compound & symmetry & case & method & remark & result & observed \\
\hline
Rh4NiRuAl6 & I4/mmm & - & DFT (LDA) & - & ΔE_f -0.98 eV atom⁻¹ & - \\
ordered Sn0.5Ge0.25Si0.25 & Pmm2 & ε_[010] = -0.75%, uniaxial & rMS-RPBEl & - & density of states within about 0.2 eV of the Fermi energy 0.043 states/eV per atom; E_strained − E_unstrained 0.584 meV per atom; tension-positive uniaxial stress -0.805 GPa & - \\
ordered NaLiZnSe1.5S0.5 & Cm & - & hybrid DFT (HSE06) & - & computed energy band gap 2.15 eV & - \\
SnSe2 & R3m & - & rVV10 & doubtful: it relaxed to a cell whose proportions differ from the given one's by over 8% & computed energy band gap 0.00 eV & SnSe2 (P-3m1): band gap = 1.02 eV \\
CaZnGe2 & R-3m & - & DFT (r2SCAN) & - & (ρλ)_c 30.60 10⁻¹⁶ Ω m² & - \\
FrTl2NbSe3S & Cm & - & DFT (r2SCAN) & - & volume per atom 34.6 Å3/atom & - \\
Mg4IrCu & I422 & - & DFT (PBEsol) & - & resistivity ρ at 300 K 17.0 μΩ-cm & - \\
InGa3As4 & I-42m & - & vdW-DF3-opt2 & - & volume per atom 24.6 Å3/atom & - \\